formula & case & method & remark & solute segregation energy from its most stable site in bulk Rh to the most favourable segregation site (negative for exothermic segregation) [eV] \\
\hline
Mn solute at the fcc Rh Σ5 (001) twist boundary & solute coverage 1.38 atoms/nm² & DFT-r2SCAN & this method missed its lab check; the functionals disagree on the sign & -0.17 \\